DFT results

Formula; Case; Theory; Remark; Result
transition state of the gas-phase abstraction Cu(iPr-amd) + H → Cu(CH3CH(CH3)NC(CH3)NC(CH3)CH3) + H2; "doublet path; iPr-amd: N,N'-diisopropylacetamidinate"; ωB97X-D3(BJ); -; "magnitude of the imaginary frequency 769 cm-1; Cu-H distance (additional bond between the two reactants) 1.58 Å; Cu-H Mayer bond order (additional bond between the two reactants) 0.58; total Hirshfeld charge on the first reactant's atoms 0.10 e; net spin population on the first reactant's atoms 0.87"
the transition state of the gas-phase oxidative addition Ir(acac)(cod) + HCl → IrH(acac)(cod)Cl; "singlet path; acac: acetylacetonate, cod: 1,5-cyclooctadiene"; ωB97X-D3(BJ); -; "magnitude of the imaginary frequency 535 cm-1; total Hirshfeld charge on the first reactant's atoms 0.19 e"
transition state of the gas-phase reaction MoOF4 + Si(NH2)4 → MoO(NHSi(NH2)3)F3 + HF; "singlet path; second reactant: a molecular model of an amino group; surface modeled: silicon nitride"; ωB97X-D3(BJ); -; "magnitude of the imaginary frequency 574 cm-1; total Hirshfeld charge on the first reactant's atoms -0.11 e"
transition state of the gas-phase reaction Ru(C2H5)Cp(CO)2 + Si(OH)4 → Ru(OSi(OH)3)(C2H5)(CO)2 + CpH; "singlet path; second reactant: a molecular model of a silanol, in a model with no Si-H; surface modeled: silica"; ωB97X-D3(BJ); another of the model's groups binds in the highest saddle, which may lie too low; "magnitude of the imaginary frequency 1382 cm-1; Ru-O distance (additional bond between the two reactants) 2.23 Å; Ru-O Mayer bond order (additional bond between the two reactants) 0.28; total Hirshfeld charge on the first reactant's atoms 0.05 e"
the transition state of the gas-phase ligand exchange WCl5 + SiH(CH3)3 → WHCl4 + SiCl(CH3)3; doublet path; ωB97X-D3(BJ); -; "magnitude of the imaginary frequency 150 cm-1; W-Si distance (additional bond between the two reactants) 3.23 Å; W-Si Mayer bond order (additional bond between the two reactants) 0.15; total Hirshfeld charge on the first reactant's atoms -0.14 e; net spin population on the first reactant's atoms 1.00"
transition state of the gas-phase silylation Rh(C2H4)2(acac) + SiH4 → Rh(C2H4)2(SiH3) + Hacac; "singlet path, step 1 of 2; Hacac: acetylacetone (enol), acac: acetylacetonate"; ωB97X-D3(BJ); -; "magnitude of the imaginary frequency 56 cm-1; Rh-H distance (additional bond between the two reactants) 1.76 Å; Rh-H Mayer bond order (additional bond between the two reactants) 0.35; total Hirshfeld charge on the first reactant's atoms 0.08 e"
transition state for the gas-phase ligand-exchange reaction SiCl(CH3)3 + AlH3 → SiH(CH3)3 + AlH2Cl; on the singlet potential energy surface; ωB97X-D3(BJ); -; "magnitude of the imaginary frequency 197 cm-1; Si-Al distance (additional bond between the two reactants) 2.97 Å; Si-Al Mayer bond order (additional bond between the two reactants) 0.17; total Hirshfeld charge on the first reactant's atoms 0.10 e"
transition state of the gas-phase protolysis Si(CH3)3(N(CH3)2) + N2H4 → Si(CH3)3(NHNH2) + HN(CH3)2; on the singlet potential energy surface; ωB97X-D3(BJ); -; "magnitude of the imaginary frequency 1061 cm-1; total Hirshfeld charge on the first reactant's atoms 0.07 e"
the transition state of the gas-phase reaction SiCl3(CH2CH2CH3) + Si(OOH)(OSiH3)3 → Si(OSiH3)3(OOSiCl2(CH2CH2CH3)) + HCl; "singlet path; second reactant: a molecular model of a hydroperoxide; surface modeled: silica"; ωB97X-D3(BJ); -; "magnitude of the imaginary frequency 186 cm-1; total Hirshfeld charge on the first reactant's atoms -0.15 e"
transition state of the gas-phase reaction HN(CH3)2 + Si(OH)3(Si(OH)3) → SiH(OH)3 + Si(OH)3(N(CH3)2); "singlet path, step 1 of 2; second reactant: a molecular model of an oxygen vacancy, which is an Si-Si bond; surface modeled: silica"; ωB97X-D3(BJ); -; "magnitude of the imaginary frequency 124 cm-1; total Hirshfeld charge on the first reactant's atoms 0.38 e"
the transition state of the gas-phase oxidative addition RhCl(CO) + NH3 → RhH(NH2)Cl(CO); triplet path; ωB97X-D3(BJ); -; "magnitude of the imaginary frequency 1152 cm-1; total Hirshfeld charge on the first reactant's atoms -0.02 e; net spin population on the first reactant's atoms 1.53"
transition state for gas-phase addition of SiH4 to VOCl3 to form VH(SiH3O)Cl3; on the singlet potential energy surface; ωB97X-D3(BJ); -; "magnitude of the imaginary frequency 466 cm-1; V-Si distance (additional bond between the two reactants) 2.67 Å; V-Si Mayer bond order (additional bond between the two reactants) 0.27; total Hirshfeld charge on the first reactant's atoms -0.17 e"
transition state for the gas-phase ligand-exchange reaction MoO2Cl2 + SiH2Cl2 → MoH(O)2Cl + SiHCl3; on the singlet potential energy surface; ωB97X-D3(BJ); -; "magnitude of the imaginary frequency 114 cm-1; Mo-Si distance (additional bond between the two reactants) 3.12 Å; Mo-Si Mayer bond order (additional bond between the two reactants) 0.20; total Hirshfeld charge on the first reactant's atoms 0.02 e"
transition state of the gas-phase ligand exchange WH2Cp2 + Zn(C2H5)2 → WH(C2H5)Cp2 + ZnH(C2H5); on the singlet potential energy surface; ωB97X-D3(BJ); -; "magnitude of the imaginary frequency 168 cm-1; W-Zn distance (additional bond between the two reactants) 2.78 Å; W-Zn Mayer bond order (additional bond between the two reactants) 0.25; total Hirshfeld charge on the first reactant's atoms 0.09 e"
the transition state of the gas-phase silylation BCl3 + Si2Cl6 → BCl2SiCl3 + SiCl4; singlet path; ωB97X-D3(BJ); -; "magnitude of the imaginary frequency 155 cm-1; Cl-Si distance (additional bond between the two reactants) 2.59 Å; Cl-Si Mayer bond order (additional bond between the two reactants) 0.33; B-Si distance (additional bond between the two reactants) 2.38 Å; B-Si Mayer bond order (additional bond between the two reactants) 0.28; total Hirshfeld charge on the first reactant's atoms -0.03 e"
transition state of the gas-phase reaction Si(CH3)2(N(CH3)2)2 + cyclo[CH2SiH2CH2SiH2] → Si(CH3)2(N(CH3)2)(CH2SiH2CH2SiH2N(CH3)2); "singlet path; second reactant: a molecular model of a carbosilane ring of two Si; surface modeled: a low-k organosilicate"; ωB97X-D3(BJ); -; "magnitude of the imaginary frequency 144 cm-1; total Hirshfeld charge on the first reactant's atoms 0.23 e"
transition structure for gas-phase silyl-group transfer between Al(CH3)2Cl and Si2H6 to form Al(SiH3)(CH3)Cl and SiH3CH3; on the singlet potential energy surface; ωB97X-D3(BJ); -; "magnitude of the imaginary frequency 348 cm-1; Al-Si distance (additional bond between the two reactants) 2.57 Å; Al-Si Mayer bond order (additional bond between the two reactants) 0.35; total Hirshfeld charge on the first reactant's atoms -0.04 e"
the transition state of the gas-phase oxidative addition Ni(PF3)3 + HI → NiHI(PF3)3; singlet path, step 2 of 2; ωB97X-D3(BJ); -; "magnitude of the imaginary frequency 161 cm-1; total Hirshfeld charge on the first reactant's atoms 0.08 e"
transition state of the gas-phase reaction MoOF4 + Si(OCH3)(OSiH3)3 → MoO(OSi(OSiH3)3)F3 + CH3F; "singlet path; second reactant: a molecular model of a methoxy group; surface modeled: silica"; ωB97X-D3(BJ); -; "magnitude of the imaginary frequency 618 cm-1; total Hirshfeld charge on the first reactant's atoms -0.20 e"
transition state for the oxidative addition reaction NiCl2 + NH3 → NiH(NH2)Cl2 in the gas phase; on the singlet potential energy surface; ωB97X-V; -; "magnitude of the imaginary frequency 519 cm-1; total Hirshfeld charge on the first reactant's atoms -0.13 e"
transition state of the gas-phase ligand exchange SiH3N(CH3)2 + SiH3N(CH3)2 → SiH2(N(CH3)2)2 + SiH4; on the singlet potential energy surface; ωB97X-D3(BJ); -; "magnitude of the imaginary frequency 330 cm-1; Si-Si distance (additional bond between the two reactants) 2.83 Å; Si-Si Mayer bond order (additional bond between the two reactants) 0.14; total Hirshfeld charge on the first reactant's atoms -0.04 e"
activated complex of the insertion SiH3CH3(g) + SiH2(g) → CH3SiH2SiH3(g); on the singlet potential energy surface; ωB97X-D3(BJ); -; "magnitude of the imaginary frequency 131 cm-1; total Hirshfeld charge on the first reactant's atoms 0.12 e"
transition state of the gas-phase ligand exchange SiH3N(CH3)2 + Al(C2H5)3 → SiH2(CH2CH3)(N(CH3)2) + AlH(C2H5)2; on the singlet potential energy surface; ωB97X-D3(BJ); -; "magnitude of the imaginary frequency 141 cm-1; Si-Al distance (additional bond between the two reactants) 2.61 Å; Si-Al Mayer bond order (additional bond between the two reactants) 0.28; total Hirshfeld charge on the first reactant's atoms -0.02 e"
the transition state of the gas-phase oxidative addition Co(CH2CHCH2)(CO)2 + H2 → CoH2(CH2CHCH2)(CO)2; singlet path, step 1 of 2; ωB97X-D3(BJ); -; "magnitude of the imaginary frequency 203 cm-1; total Hirshfeld charge on the first reactant's atoms -0.04 e"
transition state of the gas-phase oxidative addition MoCp2 + SiH2Cl2 → Mo(SiH2Cl)Cp2Cl; along the triplet reaction path; ωB97X-D3(BJ); -; "magnitude of the imaginary frequency 138 cm-1; C-Si distance (additional bond between the two reactants) 2.83 Å; C-Si Mayer bond order (additional bond between the two reactants) 0.14; total Hirshfeld charge on the first reactant's atoms 0.51 e; net spin population on the first reactant's atoms 1.83"
the transition state of the gas-phase addition MoOF4 + H2O → Mo(OH)2F4; singlet path; ωB97X-D3(BJ); -; "magnitude of the imaginary frequency 1450 cm-1; total Hirshfeld charge on the first reactant's atoms -0.06 e"
transition state of the gas-phase ligand exchange Ru(EtCp)2 + AlH3 → RuH(EtCp) + AlH2(EtCp); singlet PES, step 1/2; ωB97X-D3(BJ); -; "magnitude of the imaginary frequency 400 cm-1; Ru-Al distance (additional bond between the two reactants) 2.90 Å; Ru-Al Mayer bond order (additional bond between the two reactants) 0.24; total Hirshfeld charge on the first reactant's atoms 0.29 e"
the transition state of the gas-phase silylation Pt(CH3)2(cod) + SiH4 → Pt(SiH3)(CH3)(cod) + CH4; "singlet path, step 2 of 2; cod: 1,5-cyclooctadiene"; ωB97X-D3(BJ); -; "magnitude of the imaginary frequency 938 cm-1; Pt-H distance (additional bond between the two reactants) 1.60 Å; Pt-H Mayer bond order (additional bond between the two reactants) 0.58; C-Si distance (shorter additional bond between the two reactants) 2.81 Å; C-Si Mayer bond order (shorter additional bond between the two reactants) 0.13; C-Si distance (longer additional bond between the two reactants) 3.01 Å"
the transition state of the gas-phase oxidative addition Co(CO)2(NO) + HCl → CoHCl(CO)2(NO); singlet path; ωB97X-D3(BJ); spin-contaminated; "magnitude of the imaginary frequency 733 cm-1; total Hirshfeld charge on the first reactant's atoms 0.18 e; magnitude of the net spin population on the first reactant's atoms 0.06"
transition state of the gas-phase reaction Hf(CH3O)3Cp + cyclo[OSiH2OSiH2] → Hf(OSiH2OSiH2OCH3)(CH3O)2Cp; "singlet path, step 2 of 2; second reactant: a molecular model of a siloxane ring of two Si; surface modeled: silica"; ωB97X-D3(BJ); -; "magnitude of the imaginary frequency 75 cm-1; total Hirshfeld charge on the first reactant's atoms 0.16 e"
gas-phase TS connecting the reactants Si(CH3)3(OCH3) and Si(OH)(OSiH3)3 with the products Si(OH)(CH3)3 and Si(OCH3)(OSiH3)3; "singlet path; second reactant: a molecular model of a lone silanol; surface modeled: silica"; ωB97X-D3(BJ); -; "magnitude of the imaginary frequency 89 cm-1; total Hirshfeld charge on the first reactant's atoms 0.09 e"
the transition state of the gas-phase reaction HfI4 + Si(OSiH3)3 → HfI3 + SiI(OSiH3)3; "doublet path; second reactant: a molecular model of an E′ centre, which is a threefold Si with an unpaired electron; surface modeled: silica"; ωB97X-D3(BJ); another of the model's groups binds in the highest saddle, which may lie too low; "magnitude of the imaginary frequency 426 cm-1; Hf-O distance (additional bond between the two reactants) 2.31 Å; Hf-O Mayer bond order (additional bond between the two reactants) 0.29; Hf-Si distance (additional bond between the two reactants) 3.42 Å; Hf-Si Mayer bond order (additional bond between the two reactants) 0.18; total Hirshfeld charge on the first reactant's atoms -0.07 e"